Calculated properties

| Crystal | Space group | Case | Method | Remark | κ_L at 200 K [W/mK] | κ_L at 400 K [W/mK] | κ_L at 600 K [W/mK] |
|---|---|---|---|---|---|---|---|
| wurtzite BeO | P63mc | interstitial N, charge -1, no free-carrier scattering, 1e20 defects/cm³, averaged over directions | HSE06 (partly with r²SCAN force constants) + T-matrix and Boltzmann transport | the same calculation in r2SCAN missed its lab check on dopants that give free carriers; the defect's scattering is probably a little low | 227 | 135 | 98.7 |
| rutile SnO₂ | - | Be on the Sn site (Be_Sn), q = -2, Be relaxed off-site, no electron–phonon scattering, defect density 1e20 cm⁻³, isotropic average | PBEsol (partly with r²SCAN force constants) + T-matrix and Boltzmann transport | the same calculation in r2SCAN missed its lab check on dopants that give free carriers; the defect's scattering is probably a little low | 30.3 | 17.6 | 12.5 |
| c-BN | - | La on the B site (La_B), 1E20 defects/cc, defect charge +2, free-carrier scattering off | HSE06 (partly with r²SCAN force constants) + T-matrix and Boltzmann transport | the same calculation in r2SCAN missed its lab check on dopants that give free carriers; the defect's scattering is probably a little low; from a small supercell, whose images affect the defect strongly | 330 | 246 | 222 |
| ZnO | - | C on the O site (C_O), q = +4, C relaxed off-site to a vacancy–interstitial-like geometry, no electron–phonon scattering, defect density 1e20 cm⁻³, isotropic average | HSE06 (partly with r²SCAN force constants) + T-matrix and Boltzmann transport | the same calculation in r2SCAN missed its lab check on dopants that give free carriers; the defect's scattering is probably a little low; from a small supercell, whose images affect the defect strongly; rough, as an atom is too loosely held to be harmonic; the force constants are rough | 21.0 | 13.8 | 10.4 |
| AlSb | - | Mg in an interstitial position (Mgᵢ), 1E20 defects/cc, defect charge +2, free-carrier scattering off | PBEsol (partly with r²SCAN force constants) + T-matrix and Boltzmann transport | the same calculation in r2SCAN missed its lab check on dopants that give free carriers; the defect's scattering is probably a little low | 42.8 | 21.6 | 14.1 |
| ZnTe | - | C on the Te site (C_Te), 1E20 defects/cc, defect charge -2, free-carrier scattering off | r²SCAN + T-matrix and Boltzmann transport | this method missed its lab check on dopants that give free carriers; the defect's scattering is probably a little low | 16.5 | 9.23 | 6.17 |
| GaSb | - | Cu in an interstitial position (Cuᵢ), 1E20 defects/cc, defect charge +1, free-carrier scattering off | r²SCAN + T-matrix and Boltzmann transport | this method missed its lab check on dopants that give free carriers; the defect's scattering is probably a little low | 32.8 | 18.2 | 12.2 |